Computed values

monoclinic Ag1 I2 In1 [C2/m] by r²SCAN+rVV10 => hole effective mass at 11° from the normal to the bc plane 0.40 m_e, hole eff. mass (b direction) 0.45 m_e, hole effective mass at 11° from the c axis 0.83 m_e
hexagonal Cd3 P3 Pr1 [P6₃/mmc] by DFT (r2SCAN) => hole eff. mass (ab plane) 0.35 m_e, hole eff. mass (c direction) 1.1 m_e